Simulation summary

Task: estimate the SevenNet-l3i5 (machine-learned potential) result for ordered Ge$_{0.5}$Sn$_{0.5}$N (R-3m, #166) (remark: without LO-TO splitting).
Answer: highest zone-center phonon frequency 547 cm-1

Q: What does WC give for Ge2Sc2S2Te3 (Cm) (at 6 GPa)?
A: The volume is 23.0 Å³/atom.

Task: estimate the DFT-PBEsol result for HfZr3O8 (Pmm2) (-3% biaxial strain in the (001) plane).
Answer: volume 10.5 Å³/atom

Task: estimate the DFT-PBE result for TiSiO$_{4}$ (Cmmm, #65) (-0.5% biaxial strain parallel to (001)).
Answer: lowest optical phonon at the zone centre (negative if imaginary) 42.88 cm⁻¹

Task: estimate the DFT-r2SCAN result for Ba$_{3}$Zr$_{2}$SnO$_{9}$ (P4/mmm, #123) (remark: doubtful: it includes the strain energy of another functional's geometry).
Answer: formation energy -3.28 eV/atom

Task: estimate the DFT-r2SCAN result for KCoGeO$_{4}$ (Pna2$_{1}$, #33).
Answer: net magnetic moment 0.00 μB/atom

Task: estimate the DFT-PBEsol result for ordered In$_{1.5}$Ga$_{1.5}$N$_{2}$As (P3m1, #156) (uniaxially strained by +0.75% along [0001]).
Answer: mean transverse strain -0.234 %

Task: estimate the DFT-PBE result for ordered Ta$_{1.5}$Nb$_{0.5}$O$_{5}$ (Pmm2, #25) (+1.5% biaxial strain parallel to (001)).
Answer: longest distance from Ta to its first shell of neighbours 2.496 Å and strain normal to the (001) plane -0.864 %

Q: What does MACE-MPA-0 (machine-learned potential) give for PdNi$_{7}$Si$_{8}$ (Cm, #8) (-3% biaxial strain parallel to (001))?
A: The energy relative to the unstrained cell is 17.81 meV/atom and the mean in-plane stress, positive in tension is -7.822 GPa.

Q: What does DFT-PBE give for Mg$_{2}$CdWTe$_{6}$ (Fm-3m, #225)?
A: The density of states within about 0.2 eV of the Fermi level is 0.990 states/eV per atom.

In experiments on Fe0.5Ni0.5 (alloy, Fm-3m), the ordered moment is 2.6 μB (for Fe, neutron diffraction and magnetometry).
Q: What does r2SCAN+rVV10 give for NiFe (Pm-3m, #221)?
A: The density of states within about 0.2 eV of the Fermi level is 1.249 states/eV per atom, the mean Fermi velocity is 3.247 10⁵ m/s, the spin polarisation near the Fermi level is -78.41 % and the largest spin moment on one atom is 3.048 μB.

Task: estimate the WC result for SrCaNbTiO6 (F-43m) (remark: doubtful: it includes the strain energy of another functional's geometry).
Answer: formation energy -3.17 eV/atom

Q: What does DFT (LDA) give for CsBa$_{2}$PI$_{2}$ (P-6m2, #187) (remark: doubtful: differences from other cells or methods may come from unequal k-meshes, smearings or other settings)?
A: The static dielectric constant is 10.6.

Q: What does DFT-PBEsol give for SnSrTi$_{2}$O$_{6}$ (P4mm, #99) (remark: doubtful)?
A: The lattice constant c is 8.065 Å.

Task: estimate the r2SCAN+D3(BJ) result for Bi2Se (P-3m1).
Answer: volume 30.9 Å³/atom

Task: estimate the DFT-PBEsol result for FeCo$_{4}$ (I4/mmm, #139) (uniaxially strained by +2% along [100]).
Answer: lattice constant c 17.30 Å, density 9.107 g/cm³, mean distance to the nearest neighbour 2.425 Å, shortest distance from Co to its first shell of neighbours 2.417 Å, longest distance from Co to its first shell of neighbours 2.507 Å and mean transverse strain -0.570 %